{"formula": "In4ScN5", "sg": "Cm", "case": "(010) slab, 7.0 Å film", "xc": "optB88-vdW", "electron affinity [eV]": 4.03}
{"formula": "Pd2Nb", "sg": "I4/mmm", "case": "(110) slab, 7.1 Å film", "xc": "hybrid DFT (HSE06)", "remark": "doubtful: it includes the strain energy of another functional's geometry", "surface energy [J/m2]": 1.89}
{"formula": "U2BiN2", "sg": "I4/mmm", "case": "(101) surface, 7.4 Å film", "xc": "DFT (r2SCAN)", "magnetic moment [μB/atom]": 0.65}
{"formula": "Al2In2AsSb3", "sg": "Cm", "case": "neutral arsenic on the aluminum site (site 2 of 4), 48-atom cell", "xc": "DFT-PBEsol", "remark": "doubtful: it relaxed to a cell whose proportions differ from the given one's by over 8%", "net spin moment of the cell [μB]": 0.224, "largest spin moment on one atom [μB]": 0.019}
{"formula": "Fe5Ge3", "sg": "P63/mcm", "case": "Al substituting for Ge, 1 in 12", "xc": "hybrid DFT (HSE06)", "density of states within about 0.4 eV of the Fermi level [states/eV per atom]": 0.304, "spin polarisation near the Fermi level [%]": -17.07, "net spin moment of the cell [μB]": 55.97, "largest spin moment on one atom [μB]": 3.278}
{"formula": "Ag2PdY3", "sg": "P-3m1", "case": "platinum dopant on a palladium site, 1 in 6", "xc": "hybrid DFT (HSE06)", "density of states within about 0.4 eV of the Fermi level [states/eV per atom]": 0.551}
{"formula": "Ga2InAsSb2", "sg": "P3m1", "case": "selenium dopant on an antimony site (next to 1 Ga and 3 In), 1 in 8", "xc": "DFT (r2SCAN)", "lattice constant a [Å]": 4.328, "lattice constant c [Å]": 10.65, "mean distance from the doped site to its 4 nearest neighbours [Å]": 2.703, "change in volume per atom [%]": -0.446}
{"formula": "WTi", "sg": "R3", "case": "tantalum dopant on a tungsten site (12-fold site), 1 in 16", "xc": "WC", "density of states within about 0.4 eV of the Fermi level [states/eV per atom]": 1.095}
{"formula": "TaZr2Ge2", "sg": "P4/mbm", "xc": "DFT-PBEsol", "elastic Debye temperature [K]": 412.4}
{"formula": "RuPbTeO6", "sg": "P312", "xc": "DFT (r2SCAN)", "largest spin moment on one atom [μB]": 1.486}
{"formula": "Ruddlesden–Popper Sr3Ti2O7", "sg": "I4/mmm", "case": "H substituting for O (site 2 of 3), 1 in 14", "xc": "MACE-MPA-0 (machine-learned potential)", "substitution energy [eV]": 4.24}
{"formula": "Sn3PtS5Te3", "sg": "Cm", "case": "Al substituting for Sn (site 1 of 3), 1 in 6", "xc": "rVV10", "density of states within about 0.4 eV of the Fermi level [states/eV per atom]": 0.239}
{"formula": "Al2Ga6N5P3", "sg": "Cm", "case": "tin dopant on a phosphorus site (site 3 of 3), 1 in 6", "xc": "BEEF-vdW", "remark": "doubtful: it includes the strain energy of another functional's geometry", "substitution energy [eV]": 3.40}
{"formula": "PtLa6Se3S2", "sg": "P-1", "case": "neutral platinum on the sulfur site, 36-atom cell", "xc": "r2SCAN+SOC", "density of states within about 0.4 eV of the Fermi level [states/eV per atom]": 0.618}
{"formula": "RuRb2Cl5Br", "sg": "I4mm", "case": "(100) slab, 14.1 Å film", "xc": "hybrid DFT (HSE06)", "electron affinity [eV]": 5.53}
{"formula": "RhSbSe4", "sg": "C2/m", "case": "nanosheet, 1 layer", "xc": "rVV10", "electron affinity [eV]": 5.12}
{"formula": "IrCuS2", "sg": "C2/m", "case": "(001) slab, 12.2 Å film", "xc": "DFT (r2SCAN)", "ionization potential [eV]": 5.09}
{"formula": "MnS2", "sg": "Pm", "case": "neutral sulfur vacancy (site 2 of 4), 24-atom cell", "xc": "hybrid DFT (HSE06)", "remark": "doubtful: a label or description may not fit the structure that was computed", "net spin moment of the cell [μB]": 0.065, "largest spin moment on one atom [μB]": 3.575}
{"formula": "spinel In2CdO4", "case": "copper dopant on an indium site, 1 in 8", "xc": "hybrid DFT (HSE06)", "lattice constant a [Å]": 9.113, "mean distance from the doped site to its 6 nearest neighbours [Å]": 2.039, "change in volume per atom [%]": -2.513}
{"formula": "Nb3Ta5N8", "sg": "Amm2", "xc": "DFT (r2SCAN)", "density of states within about 0.4 eV of the Fermi level [states/eV per atom]": 0.165, "energy of mixing from NbN and TaN in the P63/mmc structure [meV/atom]": -3.635}
{"formula": "Nb6Mg3O11", "sg": "P-3m1", "case": "gallium dopant on a magnesium site (4-fold site), 1 in 6", "xc": "DFT (r2SCAN)", "computed widest gap near the Fermi level [eV]": 0.346, "computed gap between filled and empty levels [eV]": 0.000}
{"formula": "NiIr2O6", "sg": "P4_2/mnm", "case": "(100) slab, 6.6 Å film", "xc": "BEEF-vdW", "magnetic moment [μB/atom]": 0.24}
{"formula": "Ag2SnSe3", "sg": "Fdd2", "case": "(010) surface, 6.4 Å film", "xc": "MS0", "electron affinity [eV]": 5.12}
{"formula": "RuMoNb2", "sg": "Fm-3m", "case": "lead dopant on a molybdenum site, 1 in 8", "xc": "rev-vdW-DF2", "remark": "doubtful: it includes the strain energy of another functional's geometry", "substitution energy [eV]": 3.01}
{"formula": "HgCd3SeS3", "sg": "Amm2", "xc": "hybrid DFT (HSE06)", "hole mass (harmonic mean over directions) [m_e]": 0.284, "energy of mixing from Cd3HgS4 and Cd3HgSe4 in the Amm2 structure [meV/atom]": 0.975}
{"formula": "HgHI", "sg": "P1", "case": "nanosheet, 2 layers", "xc": "PBEsol+D3(BJ)", "ionization potential [eV]": 5.93}
{"formula": "ZnCaPH", "sg": "R-3m", "case": "(11-20) slab, 8.0 Å film", "xc": "DFT (r2SCAN)", "electron affinity [eV]": 2.61}
{"formula": "RuMnCrSb", "sg": "F-43m", "case": "neutral manganese on the antimony site, 32-atom cell, from the pure elements", "xc": "hybrid DFT (HSE06)", "remark": "doubtful: it includes the strain energy of another functional's geometry", "formation energy [eV]": 0.89}
{"formula": "AgAuMn", "sg": "I4mm", "case": "(100) slab, 8.3 Å film", "xc": "DFT (r2SCAN)", "density of states within about 0.2 eV of the Fermi level [states/eV per atom]": 0.421, "spin polarisation near the Fermi level [%]": -34.62, "largest spin moment on one atom [μB]": 4.333}
{"formula": "B3P2Sb", "sg": "P3m1", "case": "Si substituting for P (site 4 of 4), 1 in 16", "xc": "DFT (r2SCAN)", "remark": "doubtful", "substitution energy [eV]": 0.75}
{"formula": "PbO2", "sg": "Pnma", "case": "(001) surface, 14.1 Å film", "xc": "DFT (r2SCAN)", "remark": "doubtful: the cells may differ in a second way, such as a distortion that only some of them made, so their differences needn't come from the stated change", "computed band gap [eV]": 0.27, "experiment": "bulk PbO2 (β, P42/mnm): optical gap = 1.7 eV"}
{"formula": "CoFe2", "sg": "P-6m2", "case": "(11-20) slab, 6.1 Å film", "xc": "hybrid DFT (HSE06)", "magnetic moment [μB/atom]": 2.56}